Simulation summary

[rev-vdW-DF2 in Quantum ESPRESSO on VASP's geometries] bilayer of MoSiGeN4 (N-Si-N-Mo-N-Ge-N from the bottom) on WSi2N4 midway between AbBcBbA BaAcAaB and AbBcBbA CbBaBbC stacking, sites lettered from the bottom, anions in capitals, strained to a common lattice (remark: not checked against measurements): energy relative to AbBcBbA BaAcAaB stacking = 36.15 meV per unit cell